formula & space group & case & theory & remark & result \\
\hline
hcp Hf & P63/mmc & at 4.5 GPa & DFT (LDA) & - & near-Fermi-level density of states (DOS, window half-width ≈ 0.2 eV) 0.808 states/eV per atom; average band velocity magnitude at E_F 3.392 10⁵ m/s; unscreened plasma energy averaged over polarisation directions 4.342 eV; in-plane Drude plasma frequency 4.233 eV; intraband plasma energy for polarisation parallel to the c axis 4.552 eV; orientation-averaged ρλ product 13.21 10⁻¹⁶ Ω m² \\
monoclinic TiTaMo4 & No. 10 & under biaxial strain of -0.75% in the (001) plane & LAK & - & near-Fermi-level density of states (DOS, window half-width ≈ 0.2 eV) 0.803 states/eV per atom \\
fluorite-type CoSi2 & No. 225 & under biaxial strain of +1.6% in the (001) plane & DFT (r2SCAN) & - & near-Fermi-level density of states (DOS, window half-width ≈ 0.2 eV) 0.327 states/eV per atom; average band velocity magnitude at E_F 7.788 10⁵ m/s \\
CsCl-type IrAl & - & under uniaxial strain of -2% in the [111] direction & DFT (r2SCAN) & doubtful & near-Fermi-level density of states (DOS, window half-width ≈ 0.2 eV) 0.208 states/eV per atom \\
rhombohedral ZrSi3C2Ge2 & No. 160 & 12 GPa & DFT-PBEsol & - & near-Fermi-level density of states (DOS, window half-width ≈ 0.2 eV) 0.347 states/eV per atom \\
cubic Ni3Ga & No. 225 & - & DFT (r2SCAN) & - & near-Fermi-level density of states (DOS, window half-width ≈ 0.2 eV) 0.750 states/eV per atom; average band velocity magnitude at E_F 3.191 10⁵ m/s \\
monoclinic CoNi2Pd & No. 10 & - & DFT (r2SCAN) & - & near-Fermi-level density of states (DOS, window half-width ≈ 0.2 eV) 0.918 states/eV per atom; average band velocity magnitude at E_F 3.264 10⁵ m/s; near-E_F spin polarization -70.23 %; largest atomic spin magnetic moment 2.011 μ_B \\
cubic Sn5Ge3 & No. 215 & under biaxial strain of -2.4% in the (001) plane & DFT-PBEsol & - & near-Fermi-level density of states (DOS, window half-width ≈ 0.2 eV) 0.064 states/eV per atom; E_strained − E_unstrained 8.957 meV/atom; avg. in-plane stress (+ = tension) -1.995 GPa \\